Simulation summary

hafnium(IV) oxide (HfO<sub>2</sub>) (space group Pca2<sub>1</sub>, #29), vacancy–Ti defect pair (VO–TiHf), ground-state configuration in each charge state by r2SCAN (remark: the supercell may bias an open shell's anisotropy; not checked against measurements) => ∂E^f/∂ε<sub>biax</sub>, (001) plane, tensile ε > 0, q = +1, E<sub>F</sub> = VBM 8 meV/%, rate of change of formation energy with axial tensile strain, stress applied along [100] only, charge +1, electron chemical potential at the valence band maximum -8 meV/%
alpha-aluminum(III) oxide (space group R-3c, #167), substitutional N impurity at the O site (NO), ground-state configuration in each charge state by r2SCAN (remark: the supercell may bias an open shell's anisotropy; not checked against measurements) => slope of the defect formation energy versus biaxial strain in the (001) plane (tensile positive) for charge state 0 -61 meV/%, dE_f/dε for uniaxial stress ∥ [100] (ε > 0 in tension, q = 0, min. over orientations) -42 meV/%, maximum ∂E<sub>form</sub>/∂ε over orientations, uniaxial tension along [100] with lateral relaxation, charge state 0 -11 meV/%
α-quartz silicon(IV) oxide, substitutional P impurity at the O site (PO), ground-state configuration in each charge state by DD-r2SCAN (remark: the spin is unsure; the supercell may bias an open shell's anisotropy; not checked against measurements) => ∂E^f/∂ε<sub>biax</sub>, (001) plane, tensile ε > 0, q = +1, E<sub>F</sub> = VBM -83 meV/%, strain derivative of the defect formation energy for uniaxial stress along [100] (tensile strain positive), charge state +1, E<sub>F</sub> at the VBM, minimum over defect orientations -86 meV/%, strain coefficient of the formation energy (tension positive) for uniaxial loading along [100] with free lateral relaxation, most positive over orientations, charge +1, Fermi level at E<sub>V</sub> -5 meV/%
magnesium monoxide (MgO), substitutional Tc impurity at the Mg site (TcMg), ground-state configuration in each charge state by DD-r2SCAN (remark: the supercell may bias an open shell's anisotropy; not checked against measurements) => ∂E^f/∂ε<sub>biax</sub>, (001) plane, tensile ε > 0, q = +2, E<sub>F</sub> = VBM -82 meV/%, rate of change of formation energy with axial tensile strain, stress applied along [110] only, charge +2, electron chemical potential at the valence band maximum -38 meV/%
monoclinic gallium sesquioxide, O–H defect pair (O<sub>i</sub>–H<sub>i</sub>), ground-state configuration in each charge state by r2SCAN (remark: the pair may not be bound; the supercell may bias an open shell's anisotropy; not checked against measurements) => ∂E^f/∂ε<sub>biax</sub>, (001) plane, tensile ε > 0, q = +2, E<sub>F</sub> = VBM -178 meV/%, rate of change of formation energy with axial tensile strain, stress applied along [100] only, charge +2, electron chemical potential at the valence band maximum -35 meV/%
baddeleyite (zirconium(IV) oxide), substitutional Os impurity at the Zr site (OsZr), ground-state configuration in each charge state by r2SCAN (remark: the supercell may bias an open shell's anisotropy; not checked against measurements) => ∂E^f/∂ε<sub>biax</sub>, (001) plane, tensile ε > 0, q = +1, E<sub>F</sub> = VBM 142 meV/%, rate of change of formation energy with axial tensile strain, stress applied along [100] only, charge +1, electron chemical potential at the valence band maximum 37 meV/%
indium gallium zinc oxide (InGaZnO<sub>4</sub>) (space group P2/m, #10), W–N defect pair (WIn–NO), cation-ordered structure, lowest-energy configuration for each charge state by HSE06 (remark: the supercell may bias an open shell's anisotropy; not checked against measurements) => ∂E^f/∂ε<sub>biax</sub>, (001) plane, tensile ε > 0, q = +1, E<sub>F</sub> = VBM 144 meV/%, rate of change of formation energy with axial tensile strain, stress applied along [100] only, charge +1, electron chemical potential at the valence band maximum 49 meV/%
beta-trisilicon tetranitride, Ti interstitial (Ti<sub>i</sub>), ground-state configuration in each charge state by HSE06 (remark: the supercell may bias an open shell's anisotropy; not checked against measurements) => ∂E^f/∂ε<sub>biax</sub>, (001) plane, tensile ε > 0, q = +2, E<sub>F</sub> = VBM -110 meV/%, rate of change of formation energy with axial tensile strain, stress applied along [100] only, charge +2, electron chemical potential at the valence band maximum -32 meV/%